| crystal | space group | system | theory | remark | result | experimental value |
|---|---|---|---|---|---|---|
| GeSbSe | C2/m | - | AFQMC on cohesion (with the RPA's size correction) | - | AFQMC cohesive energy 3.25 eV/atom; ratio of the correlation contribution to the total cohesive energy 61 % | - |
| Mg2ZnAs2 | P3m1 | - | r²SCAN | - | V/N 20.0 Å³ per atom | - |
| FeBi2 | I4/mcm | - | r²SCAN | - | modulus of rigidity (G) 19 GPa; Young's modulus E 52 GPa | - |
| CeN | Fm-3m | (100) surface | r²SCAN | - | surface energy 0.90 J/m² | - |
| Li2NiSiO4 | Pmn2_1 | - | r2SCAN+U | - | V/N 10.0 Å³ per atom | - |
| Sr6Mg7H26 | C2/m | - | r²SCAN | the crystal is unstable | energy required to liberate one H2 molecule 0.69 eV per molecule | - |
| wurtzite AlN | - | - | HSE | - | calculated VBM–CBM gap 5.60 eV | band gap = 6.28 eV |
| anti-Ruddlesden-Popper Sr4P2O | - | - | derived from diffusion Monte Carlo on cohesion (with LDA's fixed nodes) and from the RPA on formation and cohesion (on r2SCAN's orbitals) | - | RPA underestimation of the cohesive energy 0.08 eV/atom | - |
| Li2SnS3 | C2/c | - | r2SCAN+rVV10 | - | mass density 3.53 g/cm^3; E_hull (compound itself excluded from the hull) -23 meV/atom; cohesive energy Ec 3.72 eV/atom | density = 3.507 g/cm³ (monoclinic, X-ray density) |
| K3BS3 | P21/c | - | r²SCAN | - | E_f -1.23 eV/atom | - |
| Mn3FeAl4 | P4/mmm | - | r²SCAN | - | V/N 13.6 Å³ per atom | - |
| TaMn3 | P3m1 | - | r²SCAN | - | modulus of rigidity (G) 103 GPa; Young's modulus E 234 GPa | - |
| K2Cu9CdV6O26 | Pm | - | r2SCAN+U | - | E_f -1.70 eV/atom | - |
| MgCo2Si | P4/mmm | - | r²SCAN | - | mass density 6.01 g/cm^3; E_hull (compound itself excluded from the hull) 60 meV/atom; cohesive energy Ec 4.17 eV/atom; total density of states (TDOS) at EF 0.23 per eV per atom | - |
| Li2Cd2O3 | R-3m | - | r²SCAN | - | magnetic moment per atom 0.00 μB per atom | - |
| Mg3Ru2 | P4_132 | - | r²SCAN | - | modulus of rigidity (G) 55 GPa; Young's modulus E 143 GPa | - |